DFT results

r2SCAN meta-GGA gives Al1 Ge1 Pa2 Te2 (space group P-4m2) a largest atom-resolved magnetic moment of 0.73 μB, a μ0M of 0.00 T, a modulus of the electron spin polarization P(EF) of 0.0 % and a min(E_non-FM) − EFM of -21 meV per magnetic atom.
a fit to the RPA's screening (on r2SCAN's bands) predicts that Cl1 I1 Mg1 (space group P-3m1) has a screening wave vector of 1.22 Å⁻¹.
r2SCAN meta-GGA predicts that C3 Hf4 Hg4 (space group R-3m) has a net spin moment of 0.0 μB/atom.
r2SCAN meta-GGA gives LaGdAc2O6 (space group C2/m) a crystallographic density Dx of 8.31 g/cm^3, a decomposition energy (negative if stable) of 34 meV per atom and a cohesion energy of 6.82 eV/atom.
r2SCAN+rVV10 gives Ca1 Sc2 Se4 (space group Pnma) an E_form of -2.1 eV/atom.
r2SCAN meta-GGA gives F1 O1 Rh1 (space group Pmn21) an E_form of -1.3 eV/atom.
r2SCAN meta-GGA predicts that Cs7GdO5 (space group P1) (remark: the magnetic order is undecided) has a largest atom-resolved magnetic moment of 6.80 μB, a μ0M of 0.22 T and a min(E_non-FM) − EFM of 0.0 meV per magnetic atom.
VASP (HSE06 on PBE+U geometries) predicts that an impurity atom of arsenic in the Ga30In6N36 lattice has an energy of the defect level above the VB edge of 0.5535 eV, a capture barrier for holes of 0.0847 eV, an emission energy of 1.79 eV and an electron radiative capture coefficient of 3.30 10⁻¹³ cm³/s.
HSE06 defect energies in mass action gives 10^18.7 cm⁻³ Al-doped 4H-SiC from growth at 1700 °C and anion share 1 a log10 of the free hole concentration p in cm⁻³ of 17.57, a log10 of the compensating charge density in cm⁻³ of 13.55 and a supersaturation in energy terms of -0.694 eV.
r2SCAN meta-GGA gives a (001)-oriented surface of Be1 K2 O2 (space group P21/c) a specific surface energy of 0.3 J/m².
r2SCAN+rVV10 gives Na2ZnCl4 (sodium tetrachlorozincate) (space group Fd-3m) an E_form of -1.8 eV/atom.
r2SCAN+rVV10 predicts that tetragonal thallium indium ditelluride has a crystallographic density Dx of 7.23 g/cm^3, a decomposition energy (negative if stable) of -82 meV per atom and a cohesion energy of 2.96 eV/atom.
r2SCAN+rVV10 predicts that the (110) surface of Ba2ZnN2 (space group I4/mmm) has an E_vac − E_CBM with the slab's XC functional of 2.25 eV and an ionization energy calculated with the slab's functional of 2.91 eV.
r2SCAN meta-GGA gives P1 Pt1 Tm1 (space group P-6m2) an E_form of -1.5 eV/atom.
a learned potential, on a structure that the potential relaxed and DFT didn't predicts that Ba2 I2 Ir1 (space group R-3m) has a V_MLIP (MLIP-relaxed geometry, not DFT-relaxed) of 42.52 Å³/atom, an E_f (MLIP energy and geometry, not DFT-relaxed) of -0.827 eV/atom and a MLP-predicted formation energy with respect to competing phases for a structure relaxed by the MLP only, without DFT of 530 meV per atom.
r2SCAN meta-GGA predicts that In1 La1 O2 (space group R-3m) has a cell volume per atom of 19 Å³/atom.